Computed values

Calculations on ordered Hf0.5Zr0.5S2 [No. 15] with DFT-LDA (remark: doubtful: it includes the strain energy of another functional's geometry) yield a heat of formation of -1.68 eV atom⁻¹.
Calculations on GeSi10C [No. 156] with LAK yield a volume of 19.1 A^3/atom.
With GGA-PBEsol, we obtain for Y3AsS2 [No. 164] (keeping the Sc3AsS2 lattice) an electrical resistivity at 300 K of 13.3 μΩ-cm.
With GGA-PBEsol, we obtain for MgCdPt2O6 [R3] a C13 of 151.1 GPa, a C33 of 188.9 GPa, a C44 of 104.2 GPa, a VRH Poisson's ratio of 0.327, a longitudinal sound velocity v_l (polycrystalline) of 5.536 km/s and a transverse acoustic velocity v_T in polycrystalline form of 2.809 km/s.
With HSE, we obtain for BaSrCa2S8 [No. 3] a calculated band gap of 2.73 eV.
With GAM, we obtain for In3Ga2P3As2 [No. 44] (+2% biaxial strain parallel to (001)) an E_strain of 5.636 meV/atom and a mean biaxial stress (tension positive) of 1.775 GPa.
With r2SCAN+D3(BJ), we obtain for ScAs3Se6 [No. 160] an a-axis lattice constant of 3.785 angstrom, a c-axis lattice parameter of 55.90 angstrom, a ρ_calc of 5.339 g/cm³ and an avg. NN distance r_NN of 2.643 angstrom.
Calculations on Nb3Mo2Ru [No. 123] (keeping the V3Mo2Ru lattice) with r²SCAN yield a ρ_0λ along c of 10.03 10⁻¹⁶ Ω m².
Calculations on Mg3BeN2O [No. 123] with SevenNet-0 (machine-learned potential) (remark: without LO-TO splitting) yield a highest optical phonon frequency at Γ of 1305 1/cm.
With DFT-LDA, we obtain for CoGa2S4 [I-4] a max. atomic spin moment m_s of 2.087 Bohr magnetons.
Calculations on CoGa2 [No. 123] with rev-vdW-DF2 yield a heat of formation of -0.28 eV atom⁻¹.
With BEEF-vdW, we obtain for La3P2Se [C2/m] a volume of 28.2 A^3/atom.